Q: What does ωB97M-V/SMD//B3LYP-D4 give for the aqueous cleavage of the Si-N bond of Si(OPO(OH)2)(OH)2-NHSiH3 (a cluster model of nitride in phosphoric acid) by two HF (3 further explicit waters, etchant at 1 mol/L, its parts already together, associative path) (remark: this method missed its lab check; the change with temperature is unreliable; ωB97M-V's Si-N barriers are far below those from measured etch rates)?
A: The Gibbs free energy of activation ΔG‡ at 80 °C for the greatest climb from the reactants or any previously reached minimum is 35.8 kJ/mol and the decadic logarithm of the Eyring–Polanyi rate per bond in s⁻¹ at 80 °C with the pre-formed etchant complex at 1 mol dm⁻³ is 7.6.

Task: estimate the ωB97M-V/SMD//B3LYP-D4 result for Zr-N scission by OH⁻ at an oxidized Zr nitride surface (aqueous, cluster model Zr(OH)₃-NHZr(OH)₃) (3 further explicit waters, etchant at 1 mol/L, hydrolysis) (remark: this method missed its lab check; the change with temperature is unreliable; the metal has fewer neighbors than in many solids, so may react far more easily than its film; the metal may hold too few waters; ωB97M-V's barriers on metals are below measured ones; forms with a further bridge, which can be much lower, were left out).
Answer: Gibbs free energy of activation ΔG‡ at 80 °C for the greatest climb from the reactants or any previously reached minimum 59.4 kJ/mol and log10 of the Eyring rate constant per bond (s⁻¹) at 80 °C and 1 M etchant 4.1

Q: What does ωB97M-V/SMD//B3LYP-D4 give for aqueous H₂O₂/HCl oxidation of the Si-H bond, with Si(OSiH₃)₂(SiH₃)-H as a cluster model of the native oxide of silicon (3 further explicit waters, etchant at 1 mol/L, its parts already together, one-step oxidation) (remark: this method missed its lab check; the change with temperature is unreliable)?
A: The Gibbs free energy of activation ΔG‡ at 80 °C for the greatest climb from the reactants or any previously reached minimum is 137.0 kJ/mol and the decadic logarithm of the Eyring–Polanyi rate per bond in s⁻¹ at 80 °C with the pre-formed etchant complex at 1 mol dm⁻³ is -7.4.

Task: estimate the ωB97M-V/SMD//B3LYP-D4 result for hydrolytic cleavage of the germanium–silicon bond of the SiGe model compound Ge(SiH₃)(OH)₂-SiH₃ by H2O in an aqueous medium (1 further explicit water, in pure water, direct path with no adduct) (remark: this method missed its lab check; the change with temperature is unreliable; ωB97M-V's barriers for Ge and SiGe are far above those from measured etch rates).
Answer: Gibbs free energy of activation ΔG‡ at 80 °C for the greatest climb from the reactants or any previously reached minimum 173.6 kJ/mol, log10 of the Eyring rate constant per bond (s⁻¹) in pure water at 80 °C -12.8, Gibbs free energy of activation ΔG‡ at 160 °C for the greatest climb from the reactants or any previously reached minimum 184.4 kJ/mol and log10 of the Eyring rate constant per bond (s⁻¹) in pure water at 160 °C -9.3

Task: estimate the ωB97M-V/SMD//B3LYP-D4 result for the NH₃-aided attack of water that breaks the Ge–Ge bond of the Ge cluster model GeH(GeH₃)₂-GeH₃ in the aqueous phase (3 further explicit waters, etchant at 1 mol/L, direct path with no adduct) (remark: this method missed its lab check; the change with temperature is unreliable; ωB97M-V's barriers for Ge and SiGe are far above those from measured etch rates).
Answer: Gibbs free energy of activation ΔG‡ at 80 °C for the greatest climb from the reactants or any previously reached minimum 158.6 kJ/mol and log10 of the Eyring rate constant per bond (s⁻¹) at 80 °C and 1 M etchant -10.6

Q: What does ωB97M-V/SMD//B3LYP-D4 give for the Si-O bond cleavage of cluster Si(CF₃)(OH)₂-OSiH₃ (modelling a low-k film or a silane monolayer) by aqueous HF with H₃O⁺ (3 further explicit waters, etchant at 1 mol/L, its parts already together, associative path) (remark: this method missed its lab check; the change with temperature is unreliable)?
A: The Gibbs free energy of activation ΔG‡ at 80 °C for the greatest climb from the reactants or any previously reached minimum is 48.9 kJ/mol and the decadic logarithm of the Eyring–Polanyi rate per bond in s⁻¹ at 80 °C with the pre-formed etchant complex at 1 mol dm⁻³ is 5.6.

Task: estimate the ωB97M-V/SMD//B3LYP-D4 result for F⁻ attack on a Hf(OH)₃-OHf(OH)₃ cluster representing HfO₂ with Hf–O bond rupture in aqueous medium (6 further explicit waters, etchant at 1 mol/L, a path on which the metal first binds the new group) (remark: this method missed its lab check; the change with temperature is unreliable; the metal has fewer neighbors than in many solids, so may react far more easily than its film; the metal may hold too few waters; ωB97M-V's barriers on metals are below measured ones; forms with a further bridge, which can be much lower, were left out).
Answer: Gibbs free energy of activation ΔG‡ at 80 °C for the greatest climb from the reactants or any previously reached minimum 48.8 kJ/mol and log10 of the Eyring rate constant per bond (s⁻¹) at 80 °C and 1 M etchant 5.6

Task: estimate the ωB97M-V/SMD//B3LYP-D4 result for reaction of aqueous F⁻ with the B(NH₂)₂–NHB(NH₂)₂ cluster (BN model) breaking the B–N bond (3 further explicit waters, etchant at 1 mol/L, associative path) (remark: this method missed its lab check; the change with temperature is unreliable).
Answer: Gibbs free energy of activation ΔG‡ at 80 °C for the greatest climb from the reactants or any previously reached minimum 131.8 kJ/mol and log10 of the Eyring rate constant per bond (s⁻¹) at 80 °C and 1 M etchant -6.6

Q: What does ωB97M-V/SMD//B3LYP-D4 give for the wet-etch step in which HF in water breaks the Ge-O bond of the SiGe cluster model GeH(SiH₃)₂-OH (3 further explicit waters, etchant at 1 mol/L, associative path) (remark: this method missed its lab check; the change with temperature is unreliable)?
A: The Gibbs free energy of activation ΔG‡ at 80 °C for the greatest climb from the reactants or any previously reached minimum is 72.3 kJ/mol and the log10 of the Eyring rate constant per bond (s⁻¹) at 80 °C and 1 M etchant is 2.2.

Q: What does ωB97M-V/SMD//B3LYP-D4 give for the aqueous cleavage of the Si-N bond of Si(OH)3-NHSiH3 (a cluster model of silicon nitride) by acid hydrolysis with H3O⁺ (2 further explicit waters, etchant at 1 mol/L, associative path) (remark: this method missed its lab check; the change with temperature is unreliable; ωB97M-V's Si-N barriers are far below those from measured etch rates)?
A: The Gibbs free energy of activation ΔG‡ at 80 °C for the greatest climb from the reactants or any previously reached minimum is 44.4 kJ/mol, the log10 of the Eyring rate constant per bond (s⁻¹) at 80 °C and 1 M etchant is 6.3, the Gibbs free energy of activation ΔG‡ at 160 °C for the greatest climb from the reactants or any previously reached minimum is 59.1 kJ/mol and the log10 of the Eyring rate constant per bond (s⁻¹) at 160 °C and 1 M etchant is 5.8.

Q: What does ωB97M-V/SMD//B3LYP-D4 give for the aqueous cleavage of the Zn-O bond of Zn(OH)(H2O)2-OZn(OH)(H2O)2 (a cluster model of an oxide of In, Ga, Zn or Sn, such as IGZO or ITO) by HF2⁻ with NH4⁺ (3 further explicit waters, etchant at 1 mol/L, its parts already together, a path on which the metal first binds the new group) (remark: this method missed its lab check; the change with temperature is unreliable; the metal has fewer neighbors than in many solids, so may react far more easily than its film; the metal may hold too few waters; ωB97M-V's barriers on metals are below measured ones; forms with a further bridge, which can be much lower, were left out)?
A: The Gibbs free energy of activation ΔG‡ at 80 °C for the greatest climb from the reactants or any previously reached minimum (whether or not on the path) is 64.0 kJ/mol and the decadic logarithm of the Eyring–Polanyi rate per bond in s⁻¹ at 80 °C with the pre-formed etchant complex at 1 mol dm⁻³ is 3.4.

Q: What does ωB97M-V/SMD//B3LYP-D4 give for the aqueous cleavage of the Al-N bond of Al(OH)F(H2O)-NHAl(OH)2(H2O) (a cluster model of AlN) by F⁻ (3 further explicit waters, etchant at 1 mol/L, a path on which the metal first binds the new group) (remark: this method missed its lab check; the change with temperature is unreliable; the metal has fewer neighbors than in many solids, so may react far more easily than its film; the metal may hold too few waters; ωB97M-V's barriers on metals are below measured ones; forms with a further bridge, which can be much lower, were left out)?
A: The Gibbs free energy of activation ΔG‡ at 80 °C for the greatest climb from the reactants or any previously reached minimum is 47.0 kJ/mol and the log10 of the Eyring rate constant per bond (s⁻¹) at 80 °C and 1 M etchant is 5.9.

Task: estimate the ωB97M-V/SMD//B3LYP-D4 result for Si nitride Si-N bond cleavage by OH⁻ (Si(NH₂)₂(OH)-NHSiH₃ cluster, aqueous phase) (4 further explicit waters, etchant at 1 mol/L, associative path) (remark: this method missed its lab check; the change with temperature is unreliable; ωB97M-V's Si-N barriers are far below those from measured etch rates).
Answer: Gibbs free energy of activation ΔG‡ at 80 °C for the greatest climb from the reactants or any previously reached minimum 61.7 kJ/mol and log10 of the Eyring rate constant per bond (s⁻¹) at 80 °C and 1 M etchant 3.7

Task: estimate the ωB97M-V/SMD//B3LYP-D4 result for aqueous H2O attack on the Si-O bond of the Si(CH₂Cl)(CH₃)₂-OSiH₃ cluster (silylated oxide or low-k film model) (3 further explicit waters, in pure water, associative path) (remark: this method missed its lab check; the change with temperature is unreliable).
Answer: Gibbs free energy of activation ΔG‡ at 80 °C for the greatest climb from the reactants or any previously reached minimum 144.5 kJ/mol, log10 of the Eyring rate constant per bond (s⁻¹) in pure water at 80 °C -8.5, Gibbs free energy of activation ΔG‡ at 160 °C for the greatest climb from the reactants or any previously reached minimum 159.7 kJ/mol and log10 of the Eyring rate constant per bond (s⁻¹) in pure water at 160 °C -6.3

Task: estimate the ωB97M-V/SMD//B3LYP-D4 result for F⁻ attack on a Si(GeH₃)(OH)₂-GeH₃ cluster representing SiGe with Si–Ge bond rupture in aqueous medium (no further explicit waters, etchant at 1 mol/L, associative path) (remark: this method missed its lab check; the change with temperature is unreliable; with so few waters the barrier may be far off; ωB97M-V's barriers for Ge and SiGe are far above those from measured etch rates).
Answer: Gibbs free energy of activation ΔG‡ at 80 °C for the greatest climb from the reactants or any previously reached minimum 18.4 kJ/mol and log10 of the Eyring rate constant per bond (s⁻¹) at 80 °C and 1 M etchant 10.2

Task: estimate the ωB97M-V/SMD//B3LYP-D4 result for the aqueous etch step in which HF and H₃O⁺ together break the Si-O bond of the Ti-silicate cluster SiF₃-OTi(OH)₃ (3 further explicit waters, etchant at 1 mol/L, its parts already together, associative path) (remark: this method missed its lab check; the change with temperature is unreliable; the metal has fewer neighbors than in many solids, so may react far more easily than its film; the metal may hold too few waters; forms with a further bridge, which can be much lower, were left out).
Answer: Gibbs free energy of activation ΔG‡ at 80 °C for the greatest climb from the reactants or any previously reached minimum (whether or not on the path) 32.8 kJ/mol and decadic logarithm of the Eyring–Polanyi rate per bond in s⁻¹ at 80 °C with the pre-formed etchant complex at 1 mol dm⁻³ 8.0